Sn6Fe6Lu [P6/mmm] | r2SCAN | bulk modulus: 105 GPa
BiGeTe3 [P-31m], gap: own, wavelength: 589, thickness: 500 | r²SCAN+rVV10 with independent particles and r²SCAN+rVV10's gap, where absorption reaches 1 per μm (remark: 0.46 eV above the gap) | absorption onset (α = 1 μm⁻¹): 0.95 eV
Y2GeO5 [C2/c] | r2SCAN | mass per unit volume: 4.86 g cm⁻³ | energy above the convex hull of competing phases: -2 meV atom⁻¹ | atomisation energy per atom: 6.47 eV/atom [expt.: Y2GeO5 (phase not stated): density = 4.83 g/cm³]
Ga3CuAs2Te2 (114) [P-4m2] | r²SCAN+rVV10 | γ_surf: 0.64 J/m2
TiFeO3 [Cc] | r²SCAN+U with independent particles and r²SCAN+U's gap, where absorption reaches 1 per μm (remark: by direct transitions alone, 0.07 eV above the indirect gap) | absorption onset (α = 1 μm⁻¹): 1.81 eV
Ru2TaSc [Fm-3m], gap: HSE06, wavelength: 365, period: 100, width: 30, height: 150 | PBEsol, with independent particles | n (film, λ = 365 nm): 3.71 | extinction coefficient k of the film at 365 nm: 3.33
Pb2PtO6 [Pnnm] | r2SCAN | bulk modulus: 105 GPa
LaCu4Al [Cmmm], (010) surface | r2SCAN | γ_surf: 1.28 J/m2
AlInS3 [P61] | r²SCAN+rVV10 with independent particles and HSE06's gap, at long wavelengths | IPA birefringence Δn(0) in the static limit: 0.005 | zero-frequency IPA refractive index n(0): 2.29
CePa2O7 [R-3m] | HSE06 | computed band gap Eg: 2.96 eV
ErSiO [R-3m] | r²SCAN+rVV10 | bulk modulus: 122 GPa
InZnAgSe3 [Cm] | AMSET without the carriers' screening of phonons (r²SCAN's bands fitted to HSE06's, with spin-orbit coupling) | AMSET electron drift mobility at T = 600 K: 239 cm²/Vs | (S²σ)_max (n-type, T = 600 K, AMSET): 5.2 μW/(cm K²) | Seebeck coefficient calculated with AMSET at 600 K and an electron concentration of 10¹⁹ cm⁻³: -140 μV K⁻¹ | peak dimensionless figure of merit for electron carriers at 600 K with an assumed phonon thermal conductivity κph: 0.26 | AMSET-calculated n-type mobility at 600 K along the axis with the second-highest mobility: 236 cm²/Vs | Fröhlich scattering rate for electrons in the pristine material at 600 K: 54.1 per ps